According to GGA-PBEsol, Cs2AgAuTiS4 [C222] (at 0.5 GPa) (remark: without LO-TO splitting) has a top optical phonon of 405 cm⁻¹.

At the GGA-PBEsol level, KLiS [P-6m2] shows a lowest optical phonon at the zone centre (negative if imaginary) of 131.8 cm⁻¹, a mean electronic relative permittivity of 3.635, a long-wavelength refractive index (mean over directions) of 1.907 and a birefringence (extraordinary less ordinary index) of 0.026.

According to LAK, iron distannide [P4/mmm] has a net moment of 0.72 μB per atom.

At the GGA-PBEsol level, Y2Ir2Li [Immm] shows a bulk modulus of 98 GPa.

According to r²SCAN+D3(BJ), K2Li2SeTe [P4mm] (uniaxial [110] strain of +1.2%) has a theoretical band gap of 3.10 eV.

According to HSE, MgYScPt2 [I-4m2] (+1.5% biaxial strain parallel to (001), zero out-of-plane strain) has a lowest optical phonon at the zone centre (negative if imaginary) of 46.17 cm⁻¹.

At the HSE level, Hf2GaN [Cm] shows a theoretical band gap of 0.00 eV.

According to SevenNet-0 (machine-learned potential), CsLiMnTe2 [I-4m2] (+0.8% biaxial strain in the (001) plane) (remark: not the ground state) has a volume of 34.3 Å³ per atom.

At the r²SCAN+SOC level, Ga3AlBi3As [Pm] shows a density of states within about 0.2 eV of the Fermi level of 0.074 states/eV per atom.

According to GGA-PBEsol, NbW2MoB4 [Amm2] has a lowest optical phonon at the zone centre (negative if imaginary) of 154.0 cm⁻¹, an electron-phonon coupling constant λ of 0.417 and an electrons' mean free path at 300 K of 8.095 nm.

At the PBEsol0 level, tristrontium aluminate [I4/mmm] (at a pressure of 6 GPa) shows a volume of 12.0 Å³ per atom.

According to DFT-LDA, MgZn2S2Te [Imm2] has a hole mass (harmonic mean over directions) of 0.569 m_e.